Simulation summary

gaseous SiCl2I2 (name: dichlorodiiodosilane) was studied in binary-encounter-Bethe (BEB) theory on G0W0 levels//ωB97X-D3(BJ) (remark: not checked against measurements), where its total ionisation cross section σ_ion for 10 eV electrons equals 0.00246 Å², its total ionisation cross section σ_ion for 12 eV electrons equals 1.22 Å², its total ionisation cross section σ_ion for 15 eV electrons equals 4.44 Å², its total ionisation cross section σ_ion for 20 eV electrons equals 9.65 Å², its total ionisation cross section σ_ion for 30 eV electrons equals 15.9 Å² and its total ionisation cross section σ_ion for 50 eV electrons equals 19.9 Å².